Computed values

| Compound | Space group | Case | Functional | Remark | Density of states within about 0.2 eV of the Fermi energy [states/eV per atom] |
|---|---|---|---|---|---|
| TiMoSe₂Te₂ | No. 187 | in the unit cell of WMoSe₂Te₂ | r2SCAN+rVV10 | - | 0.399 |
| Nb₃Co₃SnGeSi₂ | No. 6 | - | rev-vdW-DF2 | - | 0.853 |
| CaNbO₃ | No. 221 | in the unit cell of CaTiO₃ | GGA-PBEsol | - | 0.204 |
| NaGe₃ | No. 221 | - | DFT-LDA | doubtful: the k-mesh, or the interpolation on it, may be too coarse | 0.374 |